crystal; space group; system; theory; remark; result
MgCdS2; R3m; (11-20) surface, 8.1 Å film; GGA-PBEsol; -; surface energy γ 0.52 J/m²
BaZnTiSe4 (barium zinc titanium selenide); P4/nbm, No. 125; (100) facet, t_film = 16.3 Å; vdW-DF-cx; doubtful: it includes the strain energy of another functional's geometry; surface energy γ 0.35 J/m²
Ti2O3 (titanium oxide); Immm, No. 71; P_O (site 1 of 2), 1/27 substitution; r2SCAN meta-GGA; -; density of states within about 0.4 eV of the Fermi energy 0.541 states/eV per atom
Ga5AlN6; Pmm2; neutral O interstitial, 48-atom cell, from the pure elements; HSE06 hybrid DFT; -; ΔE_f 1.91 eV
Mg2C3 (magnesium carbide); C2/m, No. 12; Sb_Mg, 1/24 substitution; HSE06 hybrid DFT; -; "theoretical widest DOS gap near the Fermi level E_F 1.664 eV; theoretical HOMO-LUMO energy gap ΔE_HL 0.000 eV"
Cs2CeCl6 (cesium cerium chloride); Fm-3m, No. 225; (111) facet, t_film = 18.3 Å; HISS; -; theoretical minimum vertical band gap 4.013 eV
Ni3V2O8 (nickel vanadium oxide); Cmce, No. 64; Hf_V, 1/4 substitution; GGA-PBEsol; -; "net spin magnetic moment per cell 11 μB; max. atomic spin moment m_s 1.476 μB"
GeSi8C3; Pmm2; neutral Si vacancy (site 1 of 5), 24-atom cell; GGA-PBEsol; -; density of states within about 0.4 eV of the Fermi energy 0.242 states/eV per atom
FeB4 (iron boride); Pnnm, No. 58; (001) facet, t_film = 9.0 Å; PET-OMat-S (machine-learned potential); -; surface energy γ 2.50 J/m²
Sc3Ni8In intermetallic; R3m, No. 160; neutral V_Ni (site 1 of 4), 36-atom supercell, referenced to the pure elements; GGA-PBEsol; doubtful: it relaxed to a cell whose proportions differ from the given one's by over 8%; ΔE_f 1.63 eV
Ti2V2C3N; R-3m, No. 166; -; GGA-PBEsol; -; volume 9.1 Å³/atom
Nb2VMo intermetallic; F-43m, No. 216; Hf_V, 1/8 substitution; HSE06 hybrid DFT; -; density of states within about 0.4 eV of the Fermi energy 0.967 states/eV per atom